When GeSi4C5 in P3m1 is calculated with PET-OMat-S (machine-learned potential), the V/N is 10.8 Å³/atom.

When LiPF6 in R-3, rhombohedral (+3% biaxial strain in the (0001) plane, other dimensions held) is calculated with PBE (remark: doubtful), the orientationally averaged effective hole mass (harmonic average) is 5.620 m₀.

When GaAlSe3 in Pmn21 is calculated with r2SCAN, the orientationally averaged effective hole mass (harmonic average) is 0.930 m₀.

We ran PBEsol on the zirconium tantalum carbide ZrTa7C8 in I4/mmm, tetragonal (-1.2% biaxial strain in the (001) plane) and found that its V/N is 10.9 Å³/atom.